Simulation summary

1. m-zirconia, S dopant on an O site, charge +1, spin 1/2, on the O site with 3 Zr at a mean 2.09 Å, about C1 symmetry, nucleus: Zr with 6 O at 2.06 to 2.27 Å and 1 S at 2.45 Å, 2.45 Å from the atom with the most spin: PBEsol on HSE06 geometries (remark: this charge is never the stable one; the isotropic part is numerically unsure by about 3 MHz; the isotropic part lacks core polarization) isotropic ⁹¹Zr hyperfine coupling a -5.76 MHz
2. HZO (Pc, No. 7), Al–Y defect pair (Al_{Zr}–Y_{Zr}), polar orthorhombic phase, Hf and Zr in alternate (001) planes, charge -1, spin 1/2, about C1 symmetry, nucleus: Zr with 7 O at 2.06 to 2.25 Å, 3.6 Å from the atom with the most spin: PBEsol on HSE06 geometries (remark: this charge is never the stable one; the isotropic part is numerically unsure by about 3 MHz; the isotropic part lacks core polarization) isotropic ⁹¹Zr hyperfine coupling a 5.79 MHz